At the RPBE level, Ta solute at the Σ9 (221)[11̄0] STGB in bcc Mo (GB solute coverage = 1.12 atoms nm⁻²) (remark: the same calculation in r2SCAN missed its lab check) shows a segregation energy from its most stable site in bulk Mo (negative if bound) (most stable site) of -0.34 eV.